DFT results

We ran HSE06 hybrid DFT on trigonal Ti3AsO2 in P-3m1 and found that its density of states within about 0.2 eV of the Fermi energy is 0.586 states/eV per atom.
When orthorhombic Pd3Au2AgPb2 in Amm2 (using the Ni3Au2AgPb2 cell parameters) is calculated with DFT (PBEsol), the density of states within about 0.2 eV of the Fermi energy is 0.388 states/eV per atom.
When trigonal MoVSSe3 in P3m1 is calculated with rev-vdW-DF2, the density of states within about 0.2 eV of the Fermi energy is 0.582 states/eV per atom.
We ran GAM on rhombohedral Ti2GaC in R3m (-2% strain applied along the [1-100] axis) and found that its density of states within about 0.2 eV of the Fermi energy is 0.338 states/eV per atom and its mean magnitude of the group velocity on the Fermi surface is 4.334 10⁵ m/s.
When tetragonal CoNi2Si3 in P4/mmm is calculated with LAK, the density of states within about 0.2 eV of the Fermi energy is 0.391 states/eV per atom.
When tetragonal Ti2NbAl5 in I4/mmm (under +6.75% shear between [100] and [001]) is calculated with r2SCAN meta-GGA, the density of states within about 0.2 eV of the Fermi energy is 0.578 states/eV per atom, the strain-induced change in total energy is 26.29 meV atom⁻¹ and the σ_shear is 7.824 GPa.
When cubic Ir7Sn in Fm-3m (using the Ir7Al cell parameters) is calculated with r2SCAN meta-GGA (remark: doubtful: the average over energy may be far from the value at the Fermi level itself, and can even change the other way), the density of states within about 0.2 eV of the Fermi energy is 0.684 states/eV per atom.
We ran HSE12s on tetragonal Ca2LiGe3Al4 in P-4m2 and found that its density of states within about 0.2 eV of the Fermi energy is 0.333 states/eV per atom.
We ran rSCAN on V3W2C2N3 in R3m (remark: doubtful: the average over energy may be far from the value at the Fermi level itself, and can even change the other way) and found that its density of states within about 0.2 eV of the Fermi energy is 0.598 states/eV per atom.
When tetragonal NbW6Al in P4/mmm is calculated with TM, the density of states within about 0.2 eV of the Fermi energy is 0.737 states/eV per atom.
We ran DFT (PBEsol) on tetragonal U2Ir2In in P4/mbm and found that its density of states within about 0.2 eV of the Fermi energy is 1.929 states/eV per atom, its spin polarisation in the vicinity of the Fermi level is 41.24 % and its maximum spin magnetic moment on a single atom is 0.447 μ_B.
We ran r2SCAN meta-GGA on tetragonal NbRu5Ge4 in P4/mmm and found that its density of states within about 0.2 eV of the Fermi energy is 0.408 states/eV per atom.